PBEsol on rescaled r2SCAN geometries (VASP) run on GaAs [F-43m], Ti on Ga's site at the coherent twin boundary on (111), a rotation twin, charge +1, relative to its site in the bulk on the polar fault's lower-energy side (remark: not checked against measurements; uncertain by about 0.005 eV from the potential step across the fault) finished: site energy (1.2 Å from the fault's middle towards the anion face, in hexagonal stacking) = -0.080 eV, site energy (2.0 Å from the fault's middle towards the cation face, in cubic stacking) = -0.048 eV
PBEsol on rescaled r2SCAN geometries (VASP) run on germanium [Fd-3m], In_Ge at the (111) intrinsic stacking fault, charge state 0, carrier included as in heavily doped material, relative to the bulk site (remark: not checked against measurements) finished: site energy (0.4 Å from the fault's middle, in hexagonal stacking) = -0.084 eV, site energy (2.9 Å from the fault's middle, in hexagonal stacking) = -0.061 eV
PBEsol on rescaled r2SCAN geometries (VASP) run on carborundum [P6_3mc], P substituting for C at the (0001) stacking fault, (4,1) in Zhdanov notation,, 4H, Zhdanov indices toward the Si-face, defect charge +1, vs. its bulk cubic site on the low-energy side of the polar SF (remark: not checked against measurements; uncertain by about 0.005 eV from the potential step across the fault) finished: site energy (0.3 Å from the fault's middle towards the anion face, in cubic stacking) = 0.102 eV, site energy (2.2 Å from the fault's middle towards the cation face, in cubic stacking) = 0.155 eV, site energy (2.8 Å from the fault's middle towards the anion face, in cubic stacking) = 0.008 eV
r2SCAN (VASP) run on aluminium [Fm-3m], Pt_Al at the (111) intrinsic stacking fault, ΔE = E(site) − E(bulk site) (remark: not checked against measurements) finished: site energy (1.2 Å from the fault's middle, in hexagonal stacking) = 0.058 eV, site energy (3.5 Å from the fault's middle, in cubic stacking) = 0.111 eV, site energy (5.8 Å from the fault's middle, in cubic stacking) = -0.054 eV, site energy (10.4 Å from the fault's middle, in cubic stacking) = -0.019 eV
r2SCAN (VASP) run on elemental silicon [Fd-3m], Ag interstitial at the (111) coherent twin boundary, charge state +1, relative to its most stable bulk site (remark: not checked against measurements) finished: site energy (0.0 Å from the fault's middle, beside 6 Si) = -0.217 eV, site energy (2.8 Å from the fault's middle, beside 4 Si) = -0.018 eV, site energy (3.5 Å from the fault's middle, beside 4 Si) = -0.018 eV
r2SCAN (VASP) run on gallium monophosphide [F-43m], Si_P at the (111) intrinsic stacking fault, -1 charge state, referenced to the corresponding bulk site on the energetically favored side of the polar fault (remark: not checked against measurements; uncertain by about 0.005 eV from the potential step across the fault) finished: site energy (0.4 Å from the fault's middle towards the anion face, in hexagonal stacking) = 0.005 eV, site energy (2.8 Å from the fault's middle towards the cation face, in hexagonal stacking) = 0.001 eV, site energy (3.6 Å from the fault's middle towards the anion face, in cubic stacking) = 0.004 eV, site energy (5.9 Å from the fault's middle towards the cation face, in cubic stacking) = -0.002 eV, site energy (9.9 Å from the fault's middle towards the anion face, in cubic stacking) = 0.003 eV